| crystal | symmetry | case | theory | density of states within about 0.2 eV of the Fermi level [states/eV per atom] |
|---|---|---|---|---|
| GeSbTe$_3$ | R3m | -2.4% uniaxial strain along [1-100], other dimensions held | r2SCAN | 0.423 |